Simulation summary

Y<sub>2</sub>Ti<sub>3</sub>O<sub>9</sub> (Pmc2<sub>1</sub>, No. 26), ion: Cu, by: interstitial, directions: 1
functional: a search for hops corrected in HSE06 (with a learned potential, which alone relaxed some or all structures)
migration barrier for interstitial Cu along the easiest path, by HSE06: 0.763 eV